Computed values

monoclinic ordered Mg$_{0.5}$Zn$_{0.5}$SiO$_{3}$ (C2/c, no. 15) | PBEsol | harmonic mean of the directional hole effective masses 4.853 mₑ | polycrystalline shear modulus in the Voigt-Reuss-Hill approximation 60.42 GPa | Young's modulus (Voigt–Reuss–Hill average) 148.9 GPa | Poisson's ratio ν$_{H}$ in the Hill approximation 0.232 | longitudinal wave velocity of the polycrystalline aggregate 6.870 km/s
hexagonal Mn$_{3}$Ni (P6$_{3}$/mmc, no. 194), (10$\bar{1}$0) surface plane, film thickness 8.5 Å | PBEsol | near-Fermi-level density of states (DOS, window half-width ≈ 0.2 eV) 0.956 states/eV per atom
triclinic GaAl$_{4}$BP$_{6}$ (P1, no. 1), Pb dopant on an Al site (site 2 of 4), 1/8 substitution | PBEsol | substitution energy E$_{sub}$ 2.2 eV
rhombohedral GaAl$_{3}$BAs$_{5}$ (R3m, no. 160), (11$\bar{2}$0) surface plane, film thickness 5.8 Å | HSEsol (remark: doubtful: it includes the strain energy of another functional's geometry) | γ$_{surf}$ 0.7 J/m2
rhombohedral In$_{3}$GaAl$_{3}$N$_{7}$ (R3m, no. 160), neutral missing In atom (site 3 of 3), vs. pure elements, 42 atoms/cell | HSE06 (remark: doubtful: it includes the strain energy of another functional's geometry) | formation energy 6.0 eV
cubic YScPt$_{2}$ (Fm$\bar{3}$m, no. 225), (110) surface plane, film thickness 9.5 Å | LDA (remark: doubtful: it includes the strain energy of another functional's geometry) | γ$_{surf}$ 1.2 J/m2
SiTe2 (P41212) | AM05 | mean atomic volume 33 Å³/atom
tetragonal Pt$_{12}$AuSb$_{3}$ (P4/mmm, no. 123), Fe dopant on a Pt site (site 1 of 5), 1/24 substitution | r2SCAN+rVV10 | near-Fermi-level density of states (DOS, window half-width ≈ 0.4 eV) 0.478 states/eV per atom | DOS spin polarization near E$_{F}$ -8.29 % | total spin magnetic moment of the cell 3.61 μB | maximum local spin moment 3.527 μB
rhombohedral GeSi$_{3}$C (R$\bar{3}$m, no. 166), (11$\bar{2}$0) surface plane, film thickness 3.6 Å | r2SCAN+SOC | computed E$_{gap}$ 0.0 eV
monoclinic Rb$_{2}$Ba$_{3}$Cu$_{2}$Sb$_{2}$S$_{10}$ (C2/m, no. 12), neutral Sb on the S site (next to 1 Cu and 1 S), vs. pure elements, 38 atoms/cell | r2SCAN+D3(BJ)-ATM (remark: doubtful: it includes the strain energy of another functional's geometry) | formation energy 1.8 eV
ScZr4N (P-1), neutral H interstitial, 36-atom cell | r2SCAN+SOC | near-Fermi-level density of states (DOS, window half-width ≈ 0.4 eV) 0.847 states/eV per atom
hexagonal Mg$_{4}$IrPdGe$_{2}$ (P$\bar{6}$m2, no. 187), Sn dopant on a Ge site (next to 3 Ir), 25% Sn substitution | r2SCAN | near-Fermi-level density of states (DOS, window half-width ≈ 0.4 eV) 0.189 states/eV per atom
orthorhombic CuGa$_{2}$AsSe$_{2}$ (Cmc2$_{1}$, no. 36), (010) surface plane, film thickness 3.4 Å | HSE06 | ionization energy 5.8 eV
tetragonal Sr$_{2}$RhAuN (P4/mmm, no. 123), O dopant on a N site, 1/6 substitution | v2-sregTM | near-Fermi-level density of states (DOS, window half-width ≈ 0.4 eV) 0.396 states/eV per atom
tetragonal NiAl$_{2}$ (I4/mmm, no. 139), Zn dopant on an Al site (10-fold site), 1/20 substitution | PBEsol | substitution energy E$_{sub}$ 0.9 eV
hexagonal Mg$_{2}$RhSi (P6$_{3}$/mmc, no. 194), (10$\bar{1}$0) surface plane, film thickness 3.6 Å | HISS (remark: doubtful: it includes the strain energy of another functional's geometry) | γ$_{surf}$ 1.4 J/m2
Ni8P (I4/mmm) | r2SCAN | near-Fermi-level density of states (DOS, window half-width ≈ 0.4 eV) 0.986 states/eV per atom | DOS spin polarization near E$_{F}$ -53.32 % | maximum local spin moment 0.591 μB
smirnite (Bi$_{2}$TeO$_{5}$), P dopant on a Bi site (3-fold site), 1/8 substitution | r2SCAN+D3(BJ)-ATM | substitution energy E$_{sub}$ -0.8 eV
orthorhombic Co$_{5}$RuGe$_{2}$Si (Amm2, no. 38) | optB88-vdW (remark: doubtful: it includes the strain energy of another functional's geometry) | formation energy per atom -0.1 eV/atom
rock-salt ZrN (Fm$\bar{3}$m, no. 225), (001) surface plane, film thickness 6.8 Å | r2SCAN | γ$_{surf}$ 1.6 J/m2
monoclinic IrPt$_{2}$S$_{6}$ (C2/m, no. 12), ultrathin sheet, 1-layer-thick film | LDA | workfunction 6.2 eV
hexagonal Hf$_{3}$Cu$_{4}$Si$_{2}$ (P$\bar{6}$2m, no. 189), Co dopant on a Cu site (12-fold site), 1/12 substitution | SevenNet-l3i5 (machine-learned potential) | substitution energy E$_{sub}$ -0.2 eV
trigonal Pt$_{7}$ZnCu (P312, no. 149) | PET-OMAD-S (machine-learned potential) | polycrystalline transverse sound velocity 1.929 km/s | Debye temperature from elastic constants 265.6 K
tetragonal Rh$_{3}$Ni (I4/mmm, no. 139), (100) surface plane, film thickness 3.7 Å | HSE06 | near-Fermi-level density of states (DOS, window half-width ≈ 0.2 eV) 0.474 states/eV per atom | DOS spin polarization near E$_{F}$ -52.78 % | maximum local spin moment 1.440 μB